DFT results

r2SCAN meta-GGA gives orthorhombic AlPd5Ti6 (Immm, orthorhombic) a d ln μ/d ln V of the magnetic moment μ of 1.00 and a bulk modulus (K) of 153 GPa.